{"formula": "erbium oxyfluoride (ErOF)", "sg": "R3̄m", "case": "temperature: 600 K", "xc": "r²SCAN", "cubic force at classical thermal amplitudes (% of harmonic)": 21, "percentage share of four-phonon interactions in the scattering of heat-conducting phonons": 10, "percentage contribution of tunneling to thermal conductivity": 15}
{"formula": "LiNbO3-type FeScO₃", "case": "temperature: 300 K", "xc": "r2SCAN+U", "cubic force at classical thermal amplitudes (% of harmonic)": 15, "percentage share of four-phonon interactions in the scattering of heat-conducting phonons": 5, "percentage contribution of tunneling to thermal conductivity": 4}
{"formula": "brannerite-type MnV2O6", "sg": "C2/m", "case": "at 300 K", "xc": "r2SCAN+U", "cubic force at classical thermal amplitudes (% of harmonic)": 15, "percentage share of four-phonon interactions in the scattering of heat-conducting phonons": 10, "percentage contribution of tunneling to thermal conductivity": 12}
{"formula": "CrV₃Se₆", "sg": "P1̄", "case": "temperature: 600 K", "xc": "r²SCAN", "cubic force at classical thermal amplitudes (% of harmonic)": 28, "percentage share of four-phonon interactions in the scattering of heat-conducting phonons": 17, "percentage contribution of tunneling to thermal conductivity": 29}
{"formula": "CrIr₃", "sg": "Pm3̄m", "case": "temperature: 600 K", "xc": "r²SCAN", "cubic force at classical thermal amplitudes (% of harmonic)": 19, "percentage share of four-phonon interactions in the scattering of heat-conducting phonons": 17, "percentage contribution of tunneling to thermal conductivity": 3}
{"formula": "SnGeSi₂", "sg": "I4̄2d", "case": "temperature: 300 K", "xc": "r²SCAN", "cubic force at classical thermal amplitudes (% of harmonic)": 15, "percentage share of four-phonon interactions in the scattering of heat-conducting phonons": 10, "percentage contribution of tunneling to thermal conductivity": 0.00}
{"formula": "Ba₂GaGeN", "sg": "P2₁/m", "case": "temperature: 300 K", "xc": "r2SCAN+rVV10", "cubic force at classical thermal amplitudes (% of harmonic)": 20, "percentage share of four-phonon interactions in the scattering of heat-conducting phonons": 8, "percentage contribution of tunneling to thermal conductivity": 4}
{"formula": "BaCu(TeO₃)₂", "sg": "C2/c", "case": "temperature: 300 K", "xc": "r²SCAN", "cubic force at classical thermal amplitudes (% of harmonic)": 18, "percentage share of four-phonon interactions in the scattering of heat-conducting phonons": 14, "percentage contribution of tunneling to thermal conductivity": 13}